DFT results

Within HSE06 hybrid DFT, a free-standing 2D crystal of Se2W (lattice fixed to that of WS2) is found to have an electron affinity of 3.3 eV.

A free-standing 2D crystal of AlCl3 (-1% equibiaxial in-plane strain) was studied in DFT (PBEsol), where its electron affinity equals 2.3 eV.

A free-standing 2D crystal of BrGe2P (-2% equibiaxial in-plane strain) was studied in r2SCAN meta-GGA, where its electron affinity equals 4.2 eV.

Within DFT-LDA, a sheet of SnPtS2Se2 (remark: doubtful) is found to have an electron affinity of 4.8 eV.

A free-standing 2D crystal of ordered In0.5Ga0.5S0.5Se0.5 was studied in WC (remark: doubtful), where its electron affinity equals 4.5 eV.

A free-standing 2D crystal of GeI2LaY (+0.75% equibiaxial in-plane strain) was studied in DFT (PBE) (remark: doubtful), where its electron affinity equals 4.5 eV.

Within HSE06@PBE, a free-standing 2D crystal of CaCl4Zn is found to have an electron affinity of 3.5 eV.

Within RPBE, a sheet of BP is found to have an electron affinity of 4.1 eV.

A free-standing 2D crystal of ordered Sn0.5Ge0.5O (+1.2% uniaxial strain along the shortest lattice vector) was studied in DFT (PBEsol), where its electron affinity equals 2.6 eV.

Within DFT (PBEsol), a free-standing 2D crystal of GaS is found to have an electron affinity of 3.7 eV.

Within DFT (PBEsol), a free-standing 2D crystal of ordered PbS0.5Se0.5 (remark: doubtful) is found to have an electron affinity of 3.2 eV.

Within DFT-LDA, a free-standing 2D crystal of InSbSeTe2 (+0.5% equibiaxial in-plane strain) (remark: doubtful) is found to have an electron affinity of 5.1 eV.

Within HSE06 hybrid DFT, a free-standing 2D crystal of As2S3 is found to have an electron affinity of 3.4 eV.

A free-standing 2D crystal of Ba3O4Sn was studied in DFT (PBE) (remark: doubtful), where its electron affinity equals 2.9 eV.

A free-standing 2D crystal of ordered AlSe0.5S0.5 was studied in PBEsol+SOC, where its electron affinity equals 4.1 eV.

A sheet of WMoS4 was studied in revPBE, where its electron affinity equals 4.1 eV.